rev-vdW-DF2//r²SCAN+rVV10 gives the reaction O-H* + SiH2I2 → O-SiHI2* + H2 on a-SiO₂ slab with 4.1 surface OH per nm² (A = 1.45 nm² per cell) (remark: r2SCAN+rVV10 missed its lab check on barriers; one patch of a glass that a learned potential made; the slab has a lower form) a surface reaction barrier starting from the adsorbed state of 1.37 eV and an apparent barrier (transition state vs. separated reactants) of 0.70 eV. HSE06-D3(BJ)//r²SCAN+rVV10 predicts that the reaction SiH2Cl* → SiHCl* + H* (decomposition of an adsorbed fragment; the group's H moves to a surface Si atom that is two bonds from its site, and its Si atom bonds to a surface Ge atom that is two bonds from its site) at the two atoms of one dimer (Si-SiH2Cl and Si-Cl) on otherwise clean Si₀.₅Ge₀.₅(001)-(2×1) coherently strained to Si (−2.0% strain) (A = 2.36 nm² per surface cell) (remark: r2SCAN+rVV10 missed its lab check on barriers; a state with two lone dangling bonds may have a lower, spin-polarized form; one random arrangement of the alloy; the saddle may be that of another motion) has an Ea of 0.86 eV and a backward reaction barrier of 1.08 eV.